Calculated properties

Formula & Space group & System & Functional & Remark & Fermi velocity averaged over the Fermi surface [×10⁵ m/s] \\
\hline
P1 Ru1 Sc1 & P6̄2m & r2SCAN lattice parameters and atomic positions & HSE06 hybrid DFT & - & 7.13 \\
LaPtGa & Pnma & r2SCAN structure, axes b < a < c & HSE06 hybrid DFT & - & 5.00 \\
Ge2 La1 Rh1 & Cmcm & r2SCAN-optimized geometry with lattice parameters c < a < b & r2SCAN meta-GGA & - & 6.44 \\
Ge1 Li1 & I4₁/amd & r2SCAN lattice parameters and atomic positions & DFT (PBEsol) & - & 8.54 \\
Ca1 Ga2 & P6₃/mmc & r2SCAN lattice parameters and atomic positions & LAK & - & 6.35 \\
B1 AgF & - & r2SCAN lattice parameters and atomic positions & DFT (PBEsol) & it has a gap, or nearly one, in some functional, so may be no metal; the lattice has imaginary phonons at 295 K in one or more functionals & 3.26 \\
ε-Cu3Sn & Pmmn & r2SCAN structure, axes a < c < b & r²SCAN + spin-orbit coupling & - & 11.0 \\
C15 TiCr₂ & - & r2SCAN lattice parameters and atomic positions & HSE06 hybrid DFT & - & 6.13 \\
Cu1 Pb1 Y1 & P6₃mc & r2SCAN lattice parameters and atomic positions & r²SCAN + spin-orbit coupling & - & 5.23 \\
half-Heusler MgCuBi & F4̄3m & r2SCAN lattice parameters and atomic positions & LAK & - & 8.15 \\
Nb4CuSi & P4/mcc & r2SCAN structure & r2SCAN meta-GGA & - & 2.91 \\
Lu2 Ni12 P7 & P6̄ & r2SCAN lattice parameters and atomic positions & r²SCAN + spin-orbit coupling & - & 2.08 \\
BaTl4 & C2/m & r2SCAN structure, axes b < c < a & r2SCAN meta-GGA & - & 5.96 \\
hexagonal ReB2 & P63/mmc & r2SCAN structure & DFT (PBEsol) & - & 8.23 \\
Sn1 Sr1 & Cmcm & r2SCAN-optimized geometry with lattice parameters c < a < b & r²SCAN + spin-orbit coupling & - & 5.22 \\
CsCl-type CaHg & Pm3̄m & r2SCAN lattice parameters and atomic positions & HSE06 hybrid DFT & - & 10.9 \\